- rhombohedral GaInZnO₄ (R3m, No. 160), phosphorus replacing oxygen (P_O), 1 × 10²⁰ cm⁻³ defects of charge -1 on oxygen sites surrounded by 3 Ga and 1 Zn, ordered structural model, phonon scattering by carriers ignored: r²SCAN + T-matrix and Boltzmann transport (remark: this method missed its lab check on dopants that give free carriers; the real, disordered material conducts heat much less well) mean phonon-defect scattering rate from the mass change alone (1.5 THz) 0.024 ns⁻¹